Calculated properties

O7PdTi3 (P21/m)
functional: HSE06 hybrid DFT
E_form: -2.62 eV per atom